Simulation summary

BiSb3O2S4, freestanding sheet / DFT-r2SCAN / mean distance to the nearest neighbour: 2.310 Å / height between the outermost atoms: 3.231 Å / lattice constant a: 4.103 Å / lattice constant b: 10.26 Å / mean distance from Sb to its 3 nearest neighbours: 2.445 Å / mean distance from Bi to its 3 nearest neighbours: 2.204 Å
BaS2 in C2/c, (010) surface, 9.6 Å film / DFT-PBE / mean distance to the nearest neighbour: 2.446 Å / distance between the film's outermost nuclei: 7.487 Å / shortest distance between two atoms: 2.097 Å
beta-NiMn(110) surface, 8.1 Å film / DFT-PBEsol / mean distance to the nearest neighbour: 2.432 Å / distance between the film's outermost nuclei: 6.213 Å / shortest distance between two atoms: 2.374 Å
CoAg, film, in (11-20) orientation,, about 8 Å thick ({110} on the underlying cubic axes), with Ru for the outermost Ag / DFT-PBE / mean distance to the nearest neighbour: 2.509 Å / height between the outermost atoms: 6.722 Å / distance from a replaced site to the nearest atom of the rest of the film: 2.648 Å